Computed values

| formula | space group | functional | lowest optical phonon at the zone centre (negative if imaginary) [cm⁻¹] |
|---|---|---|---|
| Ru2VNb | No. 123 | PET-MAD-S 1.6 (machine-learned potential) | 92.41 |
| Mo2WTa | No. 44 | GGA-PBEsol | 150.2 |